First-principles data

r²SCAN run on MnRhTiSe4 (space group Cm) finished: highest phonon frequency = 319 cm-1, mean phonon frequency = 156 cm-1, Debye temperature of the mean phonon frequency = 300 K, widest phonon gap = 20 cm-1, zero point energy = 29.0 meV/atom, isochoric specific heat at 298 K = 0.317 J/(g K)
r²SCAN run on wurtz-stannite Cu2ZnSiS4 finished: percent change of axes for 1 percent of volume (a) = 0.36, percent change of axes for 1 percent of volume (b) = 0.36, percent change of axes for 1 percent of volume (c) = 0.28
r²SCAN run on La2N2S (space group C2/c), at 600 kelvin finished: frequency below which heat is carried in 100 nm grains (50%) = 63 cm-1, frequency below which heat is carried in 100 nm grains (90%) = 303 cm-1
r²SCAN run on Na2(H2SeO3)(SeO4)·H2O (space group Cmc21) finished: powder d = 0.86 pm/V, largest d with pump and harmonic polarised alike = 0.99 pm/V, Miller ratio = 0.223 pm/V